orthorhombic ZrCaGe2Si2 in Imm2, No. 44 by PBEsol → DOS near EF (about ±0.2 eV) 0.442 states/eV per atom
SnTi2TeS2Se3, sheet by r2SCAN → DOS near EF (about ±0.2 eV) 0.225 states/eV per atom
trigonal NbS2 in P-3m1, No. 164 by LDA → DOS near EF (about ±0.2 eV) 0.521 states/eV per atom, average band velocity magnitude at EF 5.070 10⁵ m/s, Hill shear modulus 44.69 GPa, Young's modulus E in the Hill approximation 106.4 GPa, single-crystal elastic constant C11 185.1 GPa, single-crystal elastic constant C12 37.35 GPa
rhombohedral ordered Sn2.5Ge0.5C2 in R3m, No. 160, pressurized to 5 GPa by LDA → DOS near EF (about ±0.2 eV) 0.129 states/eV per atom
hexagonal Pt5Y in P6/mmm, No. 191 by WC (remark: doubtful) → DOS near EF (about ±0.2 eV) 0.630 states/eV per atom
WPtS4 in P2/m by PBE → DOS near EF (about ±0.2 eV) 0.453 states/eV per atom
hexagonal AlSc2As3 in P-6m2, No. 187 by optB88-vdW → DOS near EF (about ±0.2 eV) 0.189 states/eV per atom
orthorhombic ordered W0.5Mo0.5N in Pmm2, No. 25, uniaxial strain ε = +0.75% along [010] by r²SCAN+rVV10 → DOS near EF (about ±0.2 eV) 0.505 states/eV per atom, average band velocity magnitude at EF 5.525 10⁵ m/s, strain energy 1.113 meV/atom, applied uniaxial stress (σ > 0 for tension) 4.628 GPa
monoclinic Ni3RuGe2Si2 in Pm, No. 6, -3% biaxial strain in (001), no Poisson relaxation by PBEsol → DOS near EF (about ±0.2 eV) 0.223 states/eV per atom, strain energy 33.37 meV/atom, mean biaxial stress (tension positive) -14.80 GPa
trigonal WTiC in P3m1, No. 156 by rev-vdW-DF2 → DOS near EF (about ±0.2 eV) 0.323 states/eV per atom, average band velocity magnitude at EF 2.251 10⁵ m/s
orthorhombic Co3Mo3Ta2 in Amm2, No. 38, pressurized to 6 GPa by LDA → DOS near EF (about ±0.2 eV) 1.235 states/eV per atom
monoclinic Fe4BaKAs4 in C2/m, No. 12, +2.25% biaxial strain in (100), no Poisson relaxation by PBEsol → DOS near EF (about ±0.2 eV) 0.831 states/eV per atom, spin polarisation near the Fermi level -27.98 %, largest on-site spin moment 1.263 Bohr magnetons, strain energy 9.415 meV/atom, mean biaxial stress (tension positive) 3.358 GPa
VSSe, 2D form by PW91 → DOS near EF (about ±0.2 eV) 0.562 states/eV per atom, spin polarisation near the Fermi level -4.65 %, largest on-site spin moment 0.542 Bohr magnetons
rhombohedral NiCoFe2 in R3m, No. 160 by r2SCAN → DOS near EF (about ±0.2 eV) 0.902 states/eV per atom, average band velocity magnitude at EF 2.870 10⁵ m/s, spin polarisation near the Fermi level -71.24 %, largest on-site spin moment 2.830 Bohr magnetons
trigonal SbVS4 in P3m1, No. 156, under biaxial strain of -1% in the (0001) plane by PBE+D3(BJ) → DOS near EF (about ±0.2 eV) 0.481 states/eV per atom, spin polarisation near the Fermi level 42.51 %, largest on-site spin moment 1.131 Bohr magnetons, strain energy 1.813 meV/atom, mean biaxial stress (tension positive) -1.537 GPa
rock-salt ZrC by SCAN → DOS near EF (about ±0.2 eV) 0.134 states/eV per atom, Hill shear modulus 171.7 GPa, Young's modulus E in the Hill approximation 413.0 GPa, single-crystal elastic constant C11 479.2 GPa, single-crystal elastic constant C12 107.8 GPa, single-crystal elastic constant C44 162.9 GPa [lab value: shear modulus 170 GPa (cubic, 293 K, polycrystal average from single-crystal data), Young's modulus 407 GPa (single crystal), C11 472 GPa (rock salt, single crystal), C12 98.7 GPa (rock salt, single crystal), C44 159.3 GPa (single crystal, 298 K, carbon-deficient, ZrC0.89 to ZrC0.94)]
TiNiSi2 in P4/mmm by PBE → DOS near EF (about ±0.2 eV) 0.491 states/eV per atom
orthorhombic PtRu3 in Pmm2, No. 25, uniaxial strain ε = +1.6% along [010] by PBE → DOS near EF (about ±0.2 eV) 1.094 states/eV per atom, average band velocity magnitude at EF 3.912 10⁵ m/s
orthorhombic ordered InSbP0.5As1.5 in Pmm2, No. 25, [010], [001] shear strain component = +2.25% by r2SCAN (remark: doubtful) → DOS near EF (about ±0.2 eV) 0.228 states/eV per atom
cubic LaMg4Ba in F-43m, No. 216 by PBEsol → DOS near EF (about ±0.2 eV) 0.918 states/eV per atom
Sn3SiGe4 in Amm2, +0.8% uniaxial strain along [001] by PBE+SOC → DOS near EF (about ±0.2 eV) 0.091 states/eV per atom
Ni3Cu3Sn2 in Pm, +1.5% uniaxial strain along [001], other dimensions held by PBEsol → DOS near EF (about ±0.2 eV) 0.517 states/eV per atom, strain energy 1.892 meV/atom, applied uniaxial stress (σ > 0 for tension) 3.175 GPa
1T'-TaTe2 by r2SCAN → DOS near EF (about ±0.2 eV) 0.329 states/eV per atom
CoRu in P21/m, on the lattice of CoFe by r2SCAN (remark: doubtful: a control may not isolate what it is meant to, or may not be quite as described) → DOS near EF (about ±0.2 eV) 1.000 states/eV per atom